Compound  Space group  Theory  Volume [Å^3/atom]
Nb3Ga2B4  Immm  r²SCAN  11
CaTmAu2  Fm-3m, cubic  MS2  22
CsSc16Te20  P-6m2  r2SCAN+rVV10  31
Sn3(BO3)4  R-3  r2SCAN+rVV10  11
Mo13Sb2  I4/mmm, tetragonal  r²SCAN  17
LiIn5Se8  P-42m, tetragonal  r2SCAN+rVV10  28
Li6O2Te  Pbam  HSE06  13
AlZr3Ge2Te3  Pmmn  r2SCAN+rVV10  22
Yb2ScTaO6  P21/c, monoclinic  r²SCAN  12
Hg10Zn6TcO17(OH)  P1  r²SCAN  15
Mg15Hf16ZrN32  P-4m2, tetragonal  r²SCAN  11
Pd3PtSb4  P2/m  OFR2  20